Computed values

rev-vdW-DF2 predicts that CH2CH2OH adsorbed on Ru(0001) precovered with 1.3 dmpd per nm² (1.59 nm² cell, dmpd: 2,4-dimethylpentadienyl) (remark: this method missed its lab check on clean surfaces; the clean surface's cell may differ in width) has a weakening of adsorption relative to the clean surface (positive if weaker) of 0.17 eV.